Compound  Space group  Case  Functional  Elastic stiffness coefficient c13 [GPa]  Elastic stiffness coefficient c33 [GPa]  Elastic stiffness coefficient c44 [GPa]  ν (Hill average)  Polycrystalline longitudinal sound velocity [km s⁻¹]  Shear sound speed (polycrystalline) [km s⁻¹]
tetragonal SrCuO2  P4/mmm  in the unit cell of CaCuO2  PBE  89.27  235.7  78.72  0.272  6.883  3.854